DFT-LDA predicts that ordered In$_{0.4}$Ga$_{0.6}$P$_{0.8}$As$_{0.2}$ (Cm) has a computed direct gap E$_g$,dir of 0.589 eV.
HISS gives Br2 Cl4 Pt1 Tl2(101) surface (I4/mmm) (film thickness 11.4 Å) a computed direct gap E$_g$,dir of 3.347 eV.